First-principles data

| Compound | Space group | System | Functional | Remark | Result | expt. |
|---|---|---|---|---|---|---|
| germanium (Ge) | - | substitutional Mn atom, total spin moment of 4 μB in the -1 charge state and 5 μB in the -2 charge state | HSE06 hybrid DFT | - | (1-/2-) CTL above the VBM 0.38 eV; (1-/2-) CTL below the CBM 0.41 eV | Ge (Fd-3m): defect level above the valence band = 0.16 eV (for Mn, double acceptor, first level (0/-)), defect level below the conduction band = 0.37 eV (for Mn, double acceptor, A2- state, resistivity) |
| layer of atomic O on the Al-terminated θ-CuAl2(001) surface | - | O coverage of 9.6 atoms/nm² | RPBE on rescaled rev-vdW-DF2 geometries | the same calculation in rev-vdW-DF2 missed its lab check on pure metals; the layer reconstructs the surface, and other reconstructions may be lower | mean adsorption energy per O atom (O taken from gaseous H2O minus H2, negative if exothermic) -1.66 eV | - |
| (111) face of Si with one Si–H bond per top-layer atom | - | ordered monolayer of the alkene C14H25F3 (Si-H* + R-CH=CH2 → Si-CH2CH2R*, R = 12,12,12-trifluorododecyl) | rev-vdW-DF2 | not checked against measurements; a small difference, which magnifies errors | reaction energy per additional molecule as coverage goes from 3.13 to 3.91 nm⁻² (negative if favourable) -2.5 eV | - |
| amorphous 1:1:4 indium-gallium-zinc oxide | - | O atom (bonded to 1 In and 3 Zn; 3.80 Å from the defect) at an O vacancy holding two H (charge 0; as two H on metals; the missing O was bonded to 4 Zn; nearest metals Zn at 1.9 Å, Zn at 2.0 Å, Zn at 2.1 Å, Zn at 2.1 Å and Zn at 3.7 Å) | HSE06 on r2SCAN geometries | such values missed their lab check; a learned potential made the glass; includes a lasting rearrangement of the glass | ¹⁷O quadrupole coupling constant (C_Q) -2.84 MHz | - |
| gaseous RuHCl2⁻ | - | triplet, anion of: dichlorohydridoruthenium | B2GP-PLYP-D3(BJ)//ωB97X-D3(BJ) | the singlet is spin-contaminated, so the true gap is probably about twice this | relative electronic energy of the singlet (triplet = 0) 0.37 eV | - |
| a shorted capacitor of tetragonal (P4mm) BaTiO3 (001) between TiN(001) electrodes | - | 16 cation planes thick, ending in TiO2 below and BaO above, rock-salt TiN strained to fit the film, abrupt single-domain model, at the bottom electrode | TASK on r2SCAN+rVV10 geometries | the same calculation in r2SCAN+rVV10 missed its lab check; the electrode is strained by up to 6.1%; carriers spilled into the film in r2SCAN+rVV10, so barriers and fields reflect a pinned band edge, not the interface; rough, as the potential in the film isn't linear; includes any change in the interface's bonding | ΔΦB for electrons (P away from electrode − P toward electrode) 0.06 eV | - |
| bare Ru(0001) | - | bis(ethylcyclopentadienyl)ruthenium adsorbed on a full inhibitor layer of trimethoxy(propyl)silane (bound by Si(nPr)(OMe)3 → SiC6H15O3* + ½ H2; 1.9 per nm²), 1.57 nm² cell | transition-state theory on r2SCAN+rVV10 | not checked against measurements; with estimated vibrations | Arrhenius activation energy Ea,des for desorption of the intact molecule, T = 250 °C 0.74 eV; log10 of the frequency factor for molecular desorption in s⁻¹ at 250 °C 18.2; common logarithm of k_des in s⁻¹ for the molecularly adsorbed species leaving intact at 150 °C 9.4; common logarithm of k_des in s⁻¹ for the molecularly adsorbed species leaving intact at 250 °C 11.1; common logarithm of k_des in s⁻¹ for the molecularly adsorbed species leaving intact at 350 °C 12.2 | - |
| a Ga dangling bond (backed by three N) with Ge in place of the Ga near the interface of Al2SiO5 on GaN(0001) | - | 0.8 Å into the GaN from interface 1, the Ga face, (0001), of GaN against Al2SiO5 | HISS | one site in one model; the same calculation in HSE06 missed its lab check | E(+2/+1) − EV, with EV of GaN 1.55 eV; E(+1/0) − EV, with EV of GaN 2.21 eV | - |
| amorphous 3:2:1 indium-gallium-zinc oxide | - | O atom (bonded to 3 In and 1 Ga; 2.97 Å from the defect) at interstitial H (charge -1; as a hydroxyl; nearest metals Zn at 2.5 Å, Ga at 2.5 Å, In at 2.7 Å, In at 2.8 Å and Ga at 3.0 Å) | HSE06 on r2SCAN geometries | such values missed their lab check; a learned potential made the glass; metals trap two of the electrons, and in HSE06 such forms are almost never as stable as charge +1; the sign means little, as η is near 1 | ¹⁷O quadrupole coupling constant (C_Q) 2.19 MHz | - |
| amorphous phase of InGaZnO4 (3 K/ps quench) | - | O atom (neighbours Zn at 1.84 Å (which has 4 O), Ga at 1.88 Å (5 O), In at 2.14 Å (6 O); 2.32 Å from the defect) at an O vacancy (charge 0; the missing O was bonded to 1 In, 1 Ga and 2 Zn; nearest metals Ga at 1.6 Å, Zn at 1.9 Å, Zn at 2.5 Å, In at 2.5 Å and Ga at 3.5 Å) | r2SCAN ΔSCF | not checked against measurements; a learned potential made the glass | XPS chemical shift ΔEb of the O 1s level relative to its mean in the defect-free film -0.71 eV | - |
| zinc-blende SiGe | F-43m | interstitial F next to interstitial O, an ordered alloy, charge -1, Cs symmetry, local vibrational mode: the 3rd highest of 7 found about its light atoms, mainly a stretch of Si-F | r2SCAN meta-GGA | the defect has a further local mode, which wasn't calculated | fraction of the mode's kinetic energy localized on the defect's F atom 0.49; mode KE fraction on one Si (1.63 Å from defect O) 0.29; fraction of the mode's kinetic energy localized on the defect's O atom 0.04; angle between ⟨111⟩ and the displacement of the defect F atom 3 ° | - |
| ABC-type thermal ALD of Rh on Rh(111) (A = Rh(CH2CHCH2)3, B = O2, C = NH3) | - | doses: 10 Pa for 2 s then 100 Pa for 10 s then 100 Pa for 10 s, with 5 s purges | a mean-field microkinetic model on optB88-vdW//rev-vdW-DF2 (worse than guessing on published processes) | this model missed its lab check; the model has no sink for the precursor's carbon, so any that stays limits growth; self-limited growth | net growth per cycle (GPC) of Rh at 200 °C 1.5 atoms/nm²; net growth per cycle (GPC) of Rh at 300 °C 1.7 atoms/nm²; net growth per cycle (GPC) of Rh at 400 °C 1.5 atoms/nm² | - |
| amorphous 3:1:2 indium-gallium-zinc oxide | - | O atom (bonded to 2 In and 1 Ga; 3.94 Å from the defect) at an O vacancy (charge +2; the missing O was bonded to 3 In and 1 Zn; nearest metals Zn at 1.9 Å, In at 1.9 Å, In at 2.6 Å, In at 2.9 Å and In at 3.0 Å) | HSE06 on r2SCAN geometries | such values missed their lab check; a learned potential made the glass | ¹⁷O quadrupole coupling constant (C_Q) 5.94 MHz | - |
| m-zirconium dioxide | - | F at the O position, charge 0, spin 1/2, on the O site with 3 Zr at a mean 2.09 Å, about C1 symmetry, nucleus: O with 4 Zr at 2.14 to 2.29 Å, 2.14 Å from the atom with the most spin | r2SCAN on HSE06 geometries | - | electric quadrupole interaction constant eQV_zz/h of O-17 0.36 MHz; integrated spin magnetization in the atom's Voronoi volume 0.068 electrons | - |
| α-quartz SiO2 | P3221 | Ge on Si's site next to a vacancy of O, charge -1, spin 1/2, about C1 symmetry, nucleus: Si with 4 O at 1.57 to 1.63 Å, 3.27 Å from the atom with the most spin | HSE06 hybrid DFT | a lower, rearranged state exists | integrated spin magnetization in the atom's Voronoi volume 0.011 electrons; s contribution to the site's PAW-sphere spin magnetisation 0.003 electrons; p-orbital spin population in the atom's PAW sphere 0.005 electrons; atomic d spin population ρd (PAW sphere) 0.002 electrons | - |
| tetragonal (P42/nmc) phase of HfO2 doped with Ca on 6.25% of cation sites, with 3.12% of the O sites vacant for charge compensation | - | cell and ions relaxed to zero stress, single Hf30Ca2O62 SQS cell | HSE06 hybrid DFT | not checked against measurements; the tetragonal cell is distorted, and is tetragonal only on average | theoretical Eg (counting any defect levels) 5.93 eV | - |
| N on O's site in amorphous In-Zn oxide (In:Zn = 1:3) | - | at an O site originally bonded to Zn at 1.92 Å, Zn at 1.96 Å, Zn at 1.99 Å, Zn at 2.02 Å | HISS | a learned potential made the glass; not checked against measurements, and a related check on crystals missed; one site in one model | ΔE_rxn of O vacancy filling (½N2 reference, charge 0 → -1, EF = EC, negative when favored) 0.36 eV; ΔE_rxn of O vacancy filling (½N2 reference, charge +2 → -1, EF = EC, negative when favored) 0.40 eV | - |
| excess Ru atom dissolved in OSG (SiCOH) with 1 methyl : 3 Si | - | average of the lowest-energy sites of the cells | PBEsol on r2SCAN geometries | not checked against measurements; the glass is a bond-switching model; this method may prefer other sites | (2+/0) CTL above the VBM 1.40 eV; (0/1-) CTL above the VBM 4.54 eV | - |
| 3C-silicon carbide | - | Cl at the C position | r2SCAN meta-GGA | - | Bader charge of the Cl atom in charge state +3 -0.94 e; Bader charge of the Cl atom in charge state +2 -0.92 e; Bader charge of the Cl atom in charge state +1 -0.90 e | - |
| electron-impact dissociative attachment of CrO2Br2 gas forming CrO2Br and Br⁻ | - | - | ωB97M-V//ωB97X-D3(BJ) | not checked against measurements; unsure, as CCSD(T) disagrees; the double hybrid and the other functionals disagree | thermochemical threshold Eth(0 K) -1.14 eV | - |
| Mg-substituted polar orthorhombic Hf0.5Zr0.5O2 with Mg on 3.12% of cation sites and 1.56% of the O sites vacant to compensate it | - | (001) film, -3% biaxial strain, Zr16Hf15MgO63 SQS cell, homogeneous polarization switching via the tetragonal phase | GGA-PBEsol | not checked against measurements | ferroelectric switching barrier 48.4 meV per formula unit; E_reversed − E_initial (dopants fixed in place) 13.1 meV per formula unit; spontaneous polarization Ps (half the switched charge along c) 58.8 μC/cm2 | - |
| amorphous In-Ga-Zn oxide (In:Ga:Zn = 1:1:2) | - | O atom (of a hydroxyl; neighbours Ga at 1.95 Å (which has 4 O), Zn at 2.01 Å (4 O), In at 2.35 Å (5 O); H at 0.981 Å; 0.98 Å from the defect) at interstitial H (charge +1; as a hydroxyl; nearest metals Ga at 2.5 Å, Zn at 2.6 Å, Zn at 2.6 Å, Ga at 2.7 Å and In at 2.7 Å), 1 eV broadening, energy scale calibrated to ZnO's measured peak | r2SCAN with a full core hole | not checked against measurements; a learned potential made the glass | oxygen K-edge photoabsorption cross section at peak 1 of 2 1.20 Mb; maximum cross-section σ_max of O K-edge absorption peak 2 of 2 1.54 Mb | - |
| clean tungsten (110) surface | - | reaction Hf(NEtMe)4 → C12H31HfN4* + H* (by C-H scission; Hf(NEtMe)4 = tetrakis(ethylmethylamido)hafnium) at a full inhibitor layer of acetylacetone (enol) (bound by Hacac → C5H7O2* + ½ H2; 2.7 per nm²), less one molecule per cell,, surface cell area 1.48 nm², p = 10 Pa | transition-state theory on optB88-vdW//r2SCAN+rVV10 | not checked against measurements; an unconfirmed saddle; other bonds change too; with estimated vibrations | log kb (base 10, backward reaction, s⁻¹) at 250 °C 3.8 | - |
| V_O near the interfaces of a Hf0.5Zr0.5O2/SiO2 bilayer on Si(001) | - | 0.1 Å into the amorphous SiO2 from interface 3, the second interface of SiO2 with Hf0.5Zr0.5O2, at a site bonded to 2 Hf + 1 Zr | HSE06 hybrid DFT | one site in one model; this method missed its lab check | vertical trap level ET − EV(Si) for charge +1 → 0 1.26 eV; E(q = 0, geometry of q = +1) − E(q = 0, relaxed geometry) 0.90 eV; mass-weighted structural difference between the equilibrium geometries in charge states +1 and 0 4.2 amu^½ Å | - |